Simulation summary

Calculations on an N atom (bonded to 2 C and Ta; one of 4 alike) of intact adsorbed Ta(NMe2)5 on amorphous HfO2 with 6.7 OH per nm² (coverage 0.84 per nm²) with r2SCAN+rVV10 (remark: one small patch, and a learned potential made the glass; a bond of the surface opens) yield a d_min(N–C) of 1.45 Å, a max. N-C bond distance of 1.46 Å, a N-Ta bond distance of 2.05 Å and a z − z(top heavy atom of the adsorbate-free surface) of 2.1 Å.
Calculations on an N atom (in C6H18N3Sn; bonded to 2 C and Sn) of the adsorbed product of the step Sn(NMe2)4 → Sn(NMe2)3* + NMe2* on bare wurtzite ZnO(10-10) surface (0.75 nm⁻² coverage) with r2SCAN+rVV10 (remark: the product may have lower forms) yield a d_min(N–C) of 1.44 Å, a max. N-C bond distance of 1.45 Å, a N-Sn bond distance of 2.05 Å and a z − z(top heavy atom of the adsorbate-free surface) of 3.2 Å.